Calculated properties

formula & space group & system & method & remark & result \\
\hline
ordered GeSe$_{0.75}$S$_{0.25}$ & P-1, #2 & Si interstitial, atomically ordered alloy & DD-RSH-CAM & a charge may not be stable; a lower state may be missing; a further charge may be stable; this method missed its lab check & highest stable charge q 4 e \\
CuAu-I Ga$_{0.5}$Al$_{0.5}$As & - & Ni-on-Ga substitution, atomically ordered alloy & DD-RSH-CAM & this method missed its lab check & highest stable charge q 0.00 e; lowest stable charge state q -1 e \\